- gas-phase dissociation GeCp(OH) → Ge(OH) + Cp: PBE0-D3(BJ)//ωB97X-D3(BJ) (remark: not checked against measurements) bond dissociation energy at 0 K 2.82 eV
- gas-phase dissociation GaMe(OH) → Ga(OH) + CH3: CCSD(T)//ωB97X-D3(BJ) (remark: not checked against measurements) bond dissociation energy at 0 K 0.86 eV
- gas-phase dissociation iBu → Me2C=CH2 + H, parent molecule: isobutyl radical: CCSD(T)//ωB97X-D3(BJ) (remark: not checked against measurements) bond dissociation energy at 0 K 1.26 eV
- gas-phase dissociation n-C4H10 → CH3CHCH2CH3 + H, parent molecule: butane: r2SCAN-D4//ωB97X-D3(BJ) (remark: not checked against measurements) bond dissociation energy at 0 K 3.90 eV
- unimolecular gas-phase decomposition of WCl5(OH2) to WCl5 + H2O: PBE0-D3(BJ)//ωB97X-D3(BJ) (remark: not checked against measurements) bond dissociation energy at 0 K 0.59 eV
- gas-phase dissociation BMe2(NHMe) → BMe(NHMe) + CH3: PBE0-D3(BJ)//ωB97X-D3(BJ) (remark: not checked against measurements) bond dissociation energy at 0 K 4.25 eV
- unimolecular gas-phase decomposition of RuBr2(CO) to RuBr2 + CO: CCSD(T)//ωB97X-D3(BJ) (remark: not checked against measurements) bond dissociation energy at 0 K 1.31 eV
- unimolecular gas-phase decomposition of GeCl(OH)2 to GeCl(OH) + OH: r2SCAN-D4//ωB97X-D3(BJ) (remark: not checked against measurements) bond dissociation energy at 0 K 2.20 eV
- the gas-phase dissociation GaCl2(OH2) → GaCl2 + H2O: CCSD(T)//ωB97X-D3(BJ) (remark: not checked against measurements) bond dissociation energy at 0 K 0.58 eV
- gas-phase dissociation CHF2CH2 → CH2=CF2 + H, parent molecule: 2,2-difluoroethyl radical: r2SCAN-D4//ωB97X-D3(BJ) (remark: not checked against measurements) bond dissociation energy at 0 K 1.64 eV
- GeF + F channel of gas-phase GeF2 dissociation: ωB97M-V//ωB97X-D3(BJ) (remark: not checked against measurements) bond dissociation energy at 0 K 5.64 eV
- gas-phase dissociation MoO2Cl(NMe2) → MoO2(NMe2) + Cl: B2GP-PLYP-D3(BJ)//ωB97X-D3(BJ) (remark: not checked against measurements) bond dissociation energy at 0 K 4.50 eV
- gas-phase dissociation PdCpF → PdCp + F: PBE0-D3(BJ)//ωB97X-D3(BJ) (remark: not checked against measurements; a ground state's spin is unsure; a structure keeps a stray imaginary mode) bond dissociation energy at 0 K 3.72 eV
- SiF2I + I channel of gas-phase SiF2I2 dissociation: CCSD(T)//ωB97X-D3(BJ) (remark: not checked against measurements) bond dissociation energy at 0 K 3.14 eV
- unimolecular gas-phase decomposition of IrCl3(OH) to IrCl3 + OH: B2GP-PLYP-D3(BJ)//ωB97X-D3(BJ) (remark: not checked against measurements) bond dissociation energy at 0 K 2.53 eV
- gas-phase dissociation HNEtMe → C2H5 + NHMe, parent molecule: ethylmethylamine: ωB97M-V//ωB97X-D3(BJ) (remark: not checked against measurements) bond dissociation energy at 0 K 3.44 eV
- the gas-phase dissociation CH3CHF2 → CHF2 + CH3, parent molecule: 1,1-difluoroethane: CCSD(T)//ωB97X-D3(BJ) (remark: not checked against measurements) bond dissociation energy at 0 K 4.11 eV
- unimolecular gas-phase decomposition of Fe(NO) to Fe + NO: PBE0-D3(BJ)//ωB97X-D3(BJ) (remark: not checked against measurements; a ground state's spin is unsure) bond dissociation energy at 0 K 1.36 eV
- the gas-phase dissociation MoO(OH) → Mo(OH) + O: r2SCAN-D4//ωB97X-D3(BJ) (remark: not checked against measurements) bond dissociation energy at 0 K 6.68 eV
- gas-phase dissociation B(OiPr) → B + OiPr: ωB97M-V//ωB97X-D3(BJ) (remark: not checked against measurements) bond dissociation energy at 0 K 6.40 eV
- unimolecular gas-phase decomposition of In(NCO)3 to In(NCO)2 + NCO: r2SCAN-D4//ωB97X-D3(BJ) (remark: not checked against measurements) bond dissociation energy at 0 K 3.30 eV
- HfH2 + F channel of gas-phase HfH2F dissociation: r2SCAN-D4//ωB97X-D3(BJ) (remark: not checked against measurements; a structure keeps a stray imaginary mode) bond dissociation energy at 0 K 7.19 eV
- unimolecular gas-phase decomposition of AsH(CF3) to AsH + CF3: PBE0-D3(BJ)//ωB97X-D3(BJ) (remark: not checked against measurements) bond dissociation energy at 0 K 2.44 eV
- gas-phase dissociation BMe(NH3) → BMe + NH3: CCSD(T)//ωB97X-D3(BJ) (remark: not checked against measurements) bond dissociation energy at 0 K 0.27 eV